4H-silicon carbide, C-site N (N_C), 4H, hexagonal carbon site, +1 charge state, defect density 1e20 cm⁻³, electron-phonon scattering neglected by HSE06 (partly with r2SCAN force constants) + T-matrix and Boltzmann transport (remark: the same calculation in r2SCAN missed its lab check on dopants that give free carriers; the defect's scattering is probably a little low) => mean phonon-defect scattering rate τ⁻¹ at a frequency of 2 THz 0.0024 ns⁻¹, mean phonon-defect scattering rate τ⁻¹ at a frequency of 3 THz 0.013 ns⁻¹, mean phonon-defect scattering rate τ⁻¹ at a frequency of 4 THz 0.045 ns⁻¹, mean phonon-defect scattering rate τ⁻¹ at a frequency of 6 THz 0.29 ns⁻¹, mean phonon-defect scattering rate τ⁻¹ at a frequency of 8 THz 1.5 ns⁻¹, mean phonon-defect scattering rate τ⁻¹ at a frequency of 12 THz 9.3 ns⁻¹
diamond (carbon), interstitial Mg atom (Mgᵢ), neutral, defect concentration 1 × 10²⁰ cm⁻³ by PBEsol (partly with r2SCAN force constants) + T-matrix and Boltzmann transport (remark: the same calculation in r2SCAN missed its lab check; from a small supercell, whose images affect the defect strongly) => mean phonon-defect scattering rate τ⁻¹ at a frequency of 4 THz 2.6 ns⁻¹, mean phonon-defect scattering rate τ⁻¹ at a frequency of 6 THz 33 ns⁻¹, mean phonon-defect scattering rate τ⁻¹ at a frequency of 8 THz 320 ns⁻¹, mean phonon-defect scattering rate τ⁻¹ at a frequency of 12 THz 250 ns⁻¹, mean phonon-defect scattering rate τ⁻¹ at a frequency of 16 THz 230 ns⁻¹, mean phonon-defect scattering rate τ⁻¹ at a frequency of 24 THz 190 ns⁻¹
indium gallium zinc oxide (ZnInGaO₄) (R3m, No. 160), Zn-site Zr (Zr_Zn), ordered model, q = +2, n_def = 1×10²⁰ cm⁻³, without phonon-carrier scattering by r2SCAN + T-matrix and Boltzmann transport (remark: this method missed its lab check on dopants that give free carriers; the defect's scattering is probably a little low; the real, disordered material conducts heat much less well) => mean phonon-defect scattering rate τ⁻¹ at a frequency of 0.5 THz 0.016 ns⁻¹, mean phonon-defect scattering rate τ⁻¹ at a frequency of 1 THz 0.22 ns⁻¹, mean phonon-defect scattering rate τ⁻¹ at a frequency of 1.5 THz 1.4 ns⁻¹, mean phonon-defect scattering rate τ⁻¹ at a frequency of 2 THz 7.3 ns⁻¹, mean phonon-defect scattering rate τ⁻¹ at a frequency of 3 THz 46 ns⁻¹, mean phonon-defect scattering rate τ⁻¹ at a frequency of 4 THz 29 ns⁻¹
monoclinic gallium(III) oxide, Ga-site Fe (Fe_Ga), octahedral Ga site, charge +2, 3 unpaired electrons, no free-carrier scattering, 1e20 defects/cm³ by PBEsol (partly with r2SCAN force constants) + T-matrix and Boltzmann transport (remark: the same calculation in r2SCAN missed its lab check on dopants that give free carriers; the defect's scattering is probably a little low; leaves out scattering by the defect's spin or reorientation; the change in the bonds probably reaches beyond the atoms calculated; sensitive to a small gap between the defect's levels) => mean phonon-defect scattering rate τ⁻¹ at a frequency of 1.5 THz 3.3 ns⁻¹, mean phonon-defect scattering rate τ⁻¹ at a frequency of 2 THz 12 ns⁻¹, mean phonon-defect scattering rate τ⁻¹ at a frequency of 3 THz 44 ns⁻¹, mean phonon-defect scattering rate τ⁻¹ at a frequency of 4 THz 63 ns⁻¹, mean phonon-defect scattering rate τ⁻¹ at a frequency of 6 THz 79 ns⁻¹
magnesium oxide (MgO), O-site C (C_O), [defect] = 1×10²⁰ cm⁻³, q = -2, ignoring scattering from mobile carriers by r2SCAN + T-matrix and Boltzmann transport (remark: this method missed its lab check on dopants that give free carriers; the defect's scattering is probably a little low) => mean phonon-defect scattering rate τ⁻¹ at a frequency of 2 THz 0.083 ns⁻¹, mean phonon-defect scattering rate τ⁻¹ at a frequency of 3 THz 0.47 ns⁻¹, mean phonon-defect scattering rate τ⁻¹ at a frequency of 4 THz 2.6 ns⁻¹, mean phonon-defect scattering rate τ⁻¹ at a frequency of 6 THz 45 ns⁻¹, mean phonon-defect scattering rate τ⁻¹ at a frequency of 8 THz 160 ns⁻¹, mean phonon-defect scattering rate τ⁻¹ at a frequency of 12 THz 160 ns⁻¹